Calculated properties

1. InGaZnO4 in P2/m, Al on Zn's site next to Li on Zn's site, Ga and Zn ordered in rows, charge +1, spin 1/2, about C1 symmetry, nucleus: Ga with 5 O at 1.87 to 2.12 Å, 1.92 Å from the atom with the most spin: HSE (remark: the sign means little, as η is near 1) C_Q(⁶⁹Ga) 12.9 MHz, η_EFG 0.92
2. ligand redistribution GeCl₄(g) + SiF₄(g) → GeCl₃F(g) + SiClF₃(g): ωB97X-D3(BJ) Ge-F bond length in the first product (bond formed by the reaction) 1.71 Å, Mayer bond order (MBO) of the newly formed Ge–F bond in the first product 1.02, Hirshfeld charge q(Ge) in the first product 0.49 e, length of the newly formed Si–Cl bond in the second product 2.00 Å, Mayer's bond order for the new silicon-chlorine bond in the second-listed product 1.28, charge on the silicon centre in the second product by Hirshfeld partitioning 0.59 e
3. HfZrO4 in Pc, La on Zr's site next to Ti on Hf's site, an ordered alloy, in its lowest form at each charge: HSE (remark: the supercell may bias an open shell's anisotropy; not checked against measurements) lowest diagonal component of the elastic dipole tensor in its principal axes, for charge state -2 and a Fermi level at the valence band edge (positive if it swells the crystal) 11.9 eV, middle of the three eigenvalues of the elastic dipole P, charge state q = -2, Fermi level pinned at the VBM, P > 0 for expansion 16.7 eV, P_1 in the -2 charge state for E_F = E_v (elastic dipole principal values ordered P_1 ≥ P_2 ≥ P_3, positive for dilatation of the crystal) 25.8 eV
4. the reaction (CH3)2NNH2* → N(CH3)2* + NH2* on Rh(111) precovered with 2.5 Me-amd per nm², 1.57 nm² cell, Me-amd: N,N'-dimethylacetamidinate: rev-vdW-DF2 breaking N–N bond length in the transition state 2.00 Å, modulus of the imaginary harmonic frequency of the transition structure on a rigid slab 216 1/cm, total net Bader charge of the adsorbed species in the TS geometry -0.10 e, zero-point energy correction to the forward activation energy -0.11 eV